| Crystal | Space group | Case | experimental value | Theory | Remark | Result |
|---|---|---|---|---|---|---|
| MoWN₂ | P-3m1, No. 164 | uniaxially strained by -3.6% along [0001] | - | DFT-PBE | - | avg. transverse strain εT 1.098 % |
| W3MoSi8 | Cmmm | -0.5% biaxial strain in the (100) plane | - | DFT-PBE | - | atomic volume 14 Å^3/atom |
| AgNi | P4/mmm, No. 123 | uniaxially strained by +2.4% along [001] | - | DFT-PBEsol | - | net magnetization 0.1 Bohr magnetons per atom |
| rutile VO₂ | P4₂/mnm, No. 136 | uniaxially strained by +2.4% along [001] | - | DFT-r2SCAN | - | near-Fermi-level density of states (DOS, window half-width ≈ 0.2 eV) 0.466 states/eV per atom; spin polarisation near the Fermi level 100 %; largest atomic spin magnetic moment 1.116 μ_B |
| Ta3WC4 | C2/m | C2/m order with 46% unlike pairs | - | DFT-PBEsol | doubtful: it includes the strain energy of another functional's geometry | E_form -0.5 eV atom⁻¹ |
| CaSnO₃ | R3m, No. 160 | - | - | GW (G₀W₀@PBE) | - | calculated lowest direct bandgap 4.581 eV |
| AuSbS₂ | P4mm, No. 99 | uniaxially strained by +1.2% along [110] | - | PBE+D3(BJ) | without LO-TO splitting | top zone-centre optical mode 315 1/cm |
| Pb | Fm-3m | - | shear modulus 5.4 GPa (approximate), Young's modulus 16 GPa (fcc, 298 K), C11 49.5 GPa (fcc, single crystal, 298 K), C12 42.31 GPa (fcc, single crystal, 296 K) | DFT-PBEsol | - | near-Fermi-level density of states (DOS, window half-width ≈ 0.2 eV) 0.492 states/eV per atom; Fermi-surface average of vF 14.34 10⁵ m/s; G_Hill 12.30 GPa; polycrystalline Young's modulus (Hill) 34.00 GPa; c11 55.99 GPa; c12 44.12 GPa |
| InGa₂AlO₆ | R3, No. 146 | +1% (0001) biaxial strain, out-of-plane dimension fixed | - | DFT-PBE | - | effective mass of electrons 0.22 m_e |
| Ga₂PSb | P-4m2, No. 115 | - | - | DFT-r2SCAN | - | calculated lowest direct bandgap 0.467 eV |
| Sn₂S₃Se | Ima2, No. 46 | (001) plane strained biaxially by +1% | - | SevenNet-0 (machine-learned potential) | - | E(ε) − E(0) 0.935 meV/atom; average in-plane stress (tensile positive) 0.581 GPa |
| FeNi₃Si₄ | R3, No. 146 | - | - | SevenNet-l3i5 (machine-learned potential) | - | E_form -0.5 eV atom⁻¹ |
| Ti₄Co₅Pt | P4/mmm, No. 123 | (001) plane strained biaxially by +3% | - | DFT-PBE | - | near-Fermi-level density of states (DOS, window half-width ≈ 0.2 eV) 1.070 states/eV per atom; average in-plane stress (tensile positive) 8.257 GPa |
| Au₂HgSn | P-6m2, No. 187 | at 0.5 gigapascals | - | DFT (LDA) | - | near-Fermi-level density of states (DOS, window half-width ≈ 0.4 eV) 0.354 states/eV per atom |
| LaPt₂B | P6₂22, No. 180 | (0001) plane strained biaxially by +4.5% | - | PET-OMAD-S (machine-learned potential) | - | E(ε) − E(0) 31.45 meV/atom; average in-plane stress (tensile positive) 5.789 GPa |
| Ga₂Al₂P₃As | Amm2, No. 38 | uniaxially strained by -2.4% along [010] | - | DFT (LDA) | - | E(ε) − E(0) 5.062 meV/atom; applied uniaxial stress (σ > 0 for tension) -3.341 GPa |
| Ba₄Co₂O₇ | Cmce, No. 64 | - | - | PBE+U | - | E_form -2.4 eV atom⁻¹ |
| CuPt-ordered InGaSb₂ | R3m, No. 160 | - | - | DFT-PBE | - | atomic volume 34 Å^3/atom |
| Ge₃Si₇ | Imm2, No. 44 | +1.6% (001) biaxial strain, out-of-plane dimension fixed | - | DFT-PBEsol | - | calculated lowest direct bandgap 0.291 eV |
| Cd₂AsBr | - | free-standing 2D crystal, +2.4% in-plane uniaxial strain perpendicular to the shortest lattice vector | - | DFT-r2SCAN | doubtful: the result may owe much to the strain of another method's geometry | ionization potential 4.5 eV |
| CdHgTe₂ | P-4m2, No. 115 | at 3 gigapascals | - | DFT-PBEsol | - | relative change in volume ΔV/V0 -6.022 % |
| InGaSeTe | P-3m1, No. 164 | (0001) plane strained biaxially by +1% | - | DFT (LDA) | - | calculated bandgap energy 0.0 eV |
| Zr₃Si₅C₈ | P3m1, No. 156 | uniaxially strained by -1% along [0001] | - | DFT-HSE06 | - | calculated bandgap energy 1.5 eV |
| gamma-TiAl | P4/mmm, No. 123 | - | - | vdW-DF-cx | - | atomic volume 16 Å^3/atom |